## ULuO4 (R-3m, No. 166)
r²SCAN+U results
atomic volume: 12.5 Å3/atom

## GdNaTeS (R3m, No. 160)
r²SCAN+rVV10 results
atomic volume: 26.9 Å3/atom

## IrRh9Mn2 (P4/mmm, No. 123)
DFT-r2SCAN results
atomic volume: 13.8 Å3/atom

## Rh5Ca12 (I4/m, No. 87)
DFT-r2SCAN results
atomic volume: 26.3 Å3/atom

## Al3CoV12 (Pmmm, No. 47)
DFT-r2SCAN results
atomic volume: 13.3 Å3/atom

## Rh3La3Si2 (Pnma, No. 62)
DFT-r2SCAN results
atomic volume: 21.8 Å3/atom

## Ga4Ca3Sr2 (P2_1/c, No. 14)
DFT-r2SCAN results
atomic volume: 30.2 Å3/atom

## V4GaTe4Se4 (F-43m, No. 216)
DFT-r2SCAN results
atomic volume: 23.9 Å3/atom